{"compound": "SnGe3O8", "space_group": "Immm, No. 71", "system": "N-for-O substitution", "method": "r²SCAN, against HSE06's band edges", "deepest defect energy level (above the VBM or below the CBM, whichever is closer) [eV]": 1.00, "depth of the impurity acceptor level above the top of the valence band [eV]": 2.28}
{"compound": "CuNbO3", "space_group": "C2/m, No. 12", "system": "W-for-Cu substitution", "method": "r²SCAN, against HSE06's band edges", "deepest defect energy level (above the VBM or below the CBM, whichever is closer) [eV]": 0.78, "defect emission peak energy [eV]": 0.84, "classical capture barrier [eV]": 0.31}
{"compound": "CaZnSi3O8", "space_group": "P-1, No. 2", "system": "Al at an interstitial site", "method": "r²SCAN, against HSE06's band edges", "deepest defect energy level (above the VBM or below the CBM, whichever is closer) [eV]": 2.96}
{"compound": "Y3Si6N11", "space_group": "P4bm, No. 100", "system": "Al at an interstitial site", "method": "r²SCAN, against HSE06's band edges", "deepest defect energy level (above the VBM or below the CBM, whichever is closer) [eV]": 1.92}
{"compound": "BiIn3S4", "space_group": "Cc, No. 9", "system": "Zn at an interstitial site", "method": "a hydrogen-like model (on r²SCAN+rVV10's band mass)", "remark": "a hydrogen-like estimate", "deepest defect energy level (above the VBM or below the CBM, whichever is closer) [eV]": 0.04}
{"compound": "Ag2CdSiTeSe3", "space_group": "Cm, No. 8", "system": "Sb-for-Te substitution", "method": "r²SCAN+rVV10, against HSE06's band edges", "deepest defect energy level (above the VBM or below the CBM, whichever is closer) [eV]": 0.40, "donor energy level below the bottom of the conduction band [eV]": 1.11, "depth of the impurity acceptor level above the top of the valence band [eV]": 0.81}
{"compound": "Bi3Te2S", "space_group": "P-3m1, No. 164", "system": "H at an interstitial site", "method": "a hydrogen-like model (on r²SCAN+rVV10's band mass)", "remark": "a hydrogen-like estimate", "deepest defect energy level (above the VBM or below the CBM, whichever is closer) [eV]": 0.00, "acceptor transition level relative to the valence band maximum [eV]": 0.00}
{"compound": "columbite-type tin(IV) oxide", "system": "Cl at an interstitial site", "method": "r²SCAN, against HSE06's band edges", "deepest defect energy level (above the VBM or below the CBM, whichever is closer) [eV]": 0.90}
{"compound": "RbCa2As5", "space_group": "Cmc21", "system": "interstitial H", "method": "r²SCAN+rVV10, against HSE06's band edges", "deepest defect energy level (above the VBM or below the CBM, whichever is closer) [eV]": 0.37, "donor energy level below the bottom of the conduction band [eV]": 0.72, "acceptor transition level relative to the valence band maximum [eV]": 0.37, "defect formation energy of interstitial hydrogen in the +1 charge state for EF at the top of the valence band [eV]": 1.00}
{"compound": "rhombohedral diarsenic tritelluride", "system": "O at an interstitial site", "method": "r²SCAN+rVV10, against HSE06's band edges", "remark": "relaxed again to a volume 9% larger than its try's", "deepest defect energy level (above the VBM or below the CBM, whichever is closer) [eV]": 0.05}
{"compound": "2H-WSe2", "space_group": "P63/mmc", "system": "P on Se's site", "method": "a hydrogen-like model (on r²SCAN+rVV10's band mass)", "remark": "a hydrogen-like estimate", "deepest defect energy level (above the VBM or below the CBM, whichever is closer) [eV]": 0.09, "phosphorus acceptor depth relative to the valence band edge [eV]": 0.09}
{"compound": "Ag2InGaTe2Se2", "space_group": "C2, No. 5", "system": "native Ga interstitial", "method": "r²SCAN+rVV10, against HSE06's band edges", "deepest defect energy level (above the VBM or below the CBM, whichever is closer) [eV]": 0.09}
{"compound": "In3GaO6", "space_group": "R-3", "system": "interstitial P", "method": "r²SCAN, against HSE06's band edges", "deepest defect energy level (above the VBM or below the CBM, whichever is closer) [eV]": 1.31}
{"compound": "Cd2Sn2SbAs3", "space_group": "C2, No. 5", "system": "Ag-for-Cd substitution", "method": "a hydrogen-like model (on r²SCAN+rVV10's band mass)", "remark": "a hydrogen-like estimate", "deepest defect energy level (above the VBM or below the CBM, whichever is closer) [eV]": 0.09, "silver acceptor depth relative to the valence band edge [eV]": 0.10}
{"compound": "CsSmSe2", "space_group": "R-3m, No. 166", "system": "As-for-Se substitution", "method": "r²SCAN+rVV10, against HSE06's band edges", "remark": "4f levels left out", "deepest defect energy level (above the VBM or below the CBM, whichever is closer) [eV]": 1.13, "depth of the impurity acceptor level above the top of the valence band [eV]": 1.13}
{"compound": "barium pentatitanate", "space_group": "P21/c, No. 14", "system": "Al at an interstitial site", "method": "r²SCAN, against HSE06's band edges", "deepest defect energy level (above the VBM or below the CBM, whichever is closer) [eV]": 0.59}
{"compound": "Ga3AlO6", "space_group": "P-1, No. 2", "system": "Cu at an interstitial site", "method": "r²SCAN, against HSE06's band edges", "deepest defect energy level (above the VBM or below the CBM, whichever is closer) [eV]": 1.33}
{"compound": "Bi4SeS5", "space_group": "C2/m, No. 12", "system": "Cu at an interstitial site", "method": "r²SCAN+rVV10, against HSE06's band edges", "deepest defect energy level (above the VBM or below the CBM, whichever is closer) [eV]": 0.36}
{"compound": "AgHg2AlSe4", "space_group": "I-42m, No. 121", "system": "Co at an interstitial site", "method": "r²SCAN+rVV10, against HSE06's band edges", "deepest defect energy level (above the VBM or below the CBM, whichever is closer) [eV]": 0.06}
{"compound": "TbTeI", "space_group": "Pmmn, No. 59", "system": "H at an interstitial site", "method": "r²SCAN+rVV10, against HSE06's band edges", "remark": "4f levels left out", "deepest defect energy level (above the VBM or below the CBM, whichever is closer) [eV]": 0.87, "donor energy level below the bottom of the conduction band [eV]": 1.12, "acceptor transition level relative to the valence band maximum [eV]": 0.87, "defect formation energy of interstitial hydrogen in the +1 charge state for EF at the top of the valence band [eV]": 0.95}
{"compound": "SrMg(CO3)2", "space_group": "R-3", "system": "interstitial H", "method": "r²SCAN+rVV10, against HSE06's band edges", "deepest defect energy level (above the VBM or below the CBM, whichever is closer) [eV]": 3.42, "donor energy level below the bottom of the conduction band [eV]": 3.65, "acceptor transition level relative to the valence band maximum [eV]": 3.42, "defect formation energy of interstitial hydrogen in the +1 charge state for EF at the top of the valence band [eV]": -1.66}
{"compound": "K2PtSe2", "space_group": "Immm, No. 71", "system": "As-for-Se substitution", "method": "r²SCAN+rVV10, against HSE06's band edges", "deepest defect energy level (above the VBM or below the CBM, whichever is closer) [eV]": 0.64, "depth of the impurity acceptor level above the top of the valence band [eV]": 1.36}
{"compound": "4H-stannic sulfide", "system": "Ga-for-Sn substitution", "method": "r²SCAN+rVV10, against HSE06's band edges", "deepest defect energy level (above the VBM or below the CBM, whichever is closer) [eV]": 0.82, "donor energy level below the bottom of the conduction band [eV]": 1.33, "acceptor transition level relative to the valence band maximum [eV]": 0.82, "classical capture barrier [eV]": 0.42, "acceptor PL peak energy [eV]": 0.95}
{"compound": "Ga4Sb3As", "space_group": "P-43m, No. 215", "system": "H at an interstitial site", "method": "r²SCAN+rVV10, against HSE06's band edges", "deepest defect energy level (above the VBM or below the CBM, whichever is closer) [eV]": 0.01, "donor energy level below the bottom of the conduction band [eV]": 0.01, "acceptor transition level relative to the valence band maximum [eV]": 0.46, "defect formation energy of interstitial hydrogen in the +1 charge state for EF at the top of the valence band [eV]": 1.59}
{"compound": "lead(II) zirconate", "space_group": "Pbam, No. 55", "system": "Sc-for-Zr substitution", "method": "r²SCAN, against HSE06's band edges", "deepest defect energy level (above the VBM or below the CBM, whichever is closer) [eV]": 0.37, "acceptor transition level relative to the valence band maximum [eV]": 0.37, "classical capture barrier [eV]": 1.88, "acceptor PL peak energy [eV]": 2.59}
{"compound": "4H-carborundum", "space_group": "P63mc, No. 186", "system": "B-for-Si substitution", "method": "a hydrogen-like model (on r²SCAN's band mass)", "remark": "a hydrogen-like estimate", "deepest defect energy level (above the VBM or below the CBM, whichever is closer) [eV]": 0.16, "acceptor transition level relative to the valence band maximum [eV]": 0.16}
{"compound": "Ba3SiS5", "space_group": "Pnma, No. 62", "system": "K-for-Ba substitution", "method": "r²SCAN+rVV10, against HSE06's band edges", "deepest defect energy level (above the VBM or below the CBM, whichever is closer) [eV]": 0.86, "depth of the impurity acceptor level above the top of the valence band [eV]": 0.86}
{"compound": "cubic sodium tetraselenophosphate", "space_group": "I-43m, No. 217", "system": "As-for-Se substitution", "method": "r²SCAN+rVV10, against HSE06's band edges", "deepest defect energy level (above the VBM or below the CBM, whichever is closer) [eV]": 0.71, "depth of the impurity acceptor level above the top of the valence band [eV]": 1.30}
{"compound": "matlockite-type barium chlorofluoride", "system": "H at an interstitial site", "method": "r²SCAN+rVV10, against HSE06's band edges", "deepest defect energy level (above the VBM or below the CBM, whichever is closer) [eV]": 2.49, "donor energy level below the bottom of the conduction band [eV]": 2.49, "acceptor transition level relative to the valence band maximum [eV]": 4.33, "defect formation energy of interstitial hydrogen in the +1 charge state for EF at the top of the valence band [eV]": -1.43}
{"compound": "Ga4SnO8", "space_group": "C2/m, No. 12", "system": "native Ga interstitial", "method": "r²SCAN, against HSE06's band edges", "deepest defect energy level (above the VBM or below the CBM, whichever is closer) [eV]": 2.01}
{"compound": "BaBi2O4", "space_group": "C2/m, No. 12", "system": "Cu at an interstitial site", "method": "r²SCAN+rVV10, against HSE06's band edges", "deepest defect energy level (above the VBM or below the CBM, whichever is closer) [eV]": 1.22, "donor energy level below the bottom of the conduction band [eV]": 0.55, "acceptor transition level relative to the valence band maximum [eV]": 3.17}
{"compound": "Ag2GeTe2S", "space_group": "Cmc21, No. 36", "system": "H at an interstitial site", "method": "r²SCAN+rVV10, against HSE06's band edges", "deepest defect energy level (above the VBM or below the CBM, whichever is closer) [eV]": 0.21, "donor energy level below the bottom of the conduction band [eV]": 0.47, "acceptor transition level relative to the valence band maximum [eV]": 0.21, "defect formation energy of interstitial hydrogen in the +1 charge state for EF at the top of the valence band [eV]": 1.10}